Simulation summary

compound & symmetry & system & functional & result \\
\hline
Ni27Si36N & Cm & no spin & r²SCAN & calculated density 5.35 g/cm^3; cohesive energy (E_coh) 5.02 eV per atom; DOS at the Fermi level 0.296 per eV per atom \\
Li7Ta5O16 & P1 & no spin & r²SCAN+U & formation energy from the elements -2.84 eV per atom \\
Ta6C3N & R3 & - & r²SCAN & compression modulus 302 GPa \\
Zr6CoAl2 & P-62m & compare: mixture & LDA against the same mixture relaxed again & energy above the competing phase assemblage in the local-density approximation -10 meV per atom \\